In(SeO4)(OH) (Pnma)
functional: DFT-r2SCAN
formation enthalpy: -1.14 eV/atom

Ta6In3C4 (P-3m1)
functional: DFT-r2SCAN
formation enthalpy: -0.53 eV/atom

LiAgZnSiO4 (Pc)
functional: DFT-r2SCAN
formation enthalpy: -2.04 eV/atom

CsBi6NiGe4Te18 (P-3m1)
functional: r2SCAN+rVV10
formation enthalpy: -0.18 eV/atom

Zr2GeTe2 (P-3c1)
functional: r2SCAN+D4
formation enthalpy: -0.97 eV/atom

BeSc2CO2 (P63mc)
functional: DFT-r2SCAN
formation enthalpy: -2.31 eV/atom

GeSb4Se4 (P-3m1)
functional: r2SCAN+D4
formation enthalpy: -0.17 eV/atom

CuZn10Ga3Al4TaV5N24 (P1)
functional: DFT-r2SCAN
formation enthalpy: -0.76 eV/atom